| Compound | Case | Theory | Remark | ¹⁷O quadrupolar coupling constant C_Q [MHz] |
|---|---|---|---|---|
| amorphous InGaZnO4 | O atom (bonded to 2 In, 1 Ga and 1 Zn; 2.80 Å from the defect) at interstitial H (charge +1; as a hydroxyl; nearest metals Zn at 2.5 Å, Ga at 2.5 Å, In at 2.6 Å, Zn at 2.6 Å and In at 2.9 Å) | HSE06 on r2SCAN geometries | such values missed their lab check; a learned potential made the glass; includes a lasting rearrangement of the glass | 1.92 |